DFT results

* GaBiAs2 (space group #160): HSE06 density of electronic states g(E) within roughly 0.2 eV on either side of the Fermi level 0.198 states/eV per atom, mean carrier speed at the Fermi energy 5.514 10⁵ m/s
* ZnLaSi (space group #187): HISS density of electronic states g(E) within roughly 0.2 eV on either side of the Fermi level 0.479 states/eV per atom, mean carrier speed at the Fermi energy 4.818 10⁵ m/s
* Ta3W2Nb4 (space group #164), on the lattice of Nb4W2Mo3: r²SCAN (remark: doubtful) density of electronic states g(E) within roughly 0.2 eV on either side of the Fermi level 0.937 states/eV per atom
* NiCoW2Si2 (space group #166): LDA density of electronic states g(E) within roughly 0.2 eV on either side of the Fermi level 0.741 states/eV per atom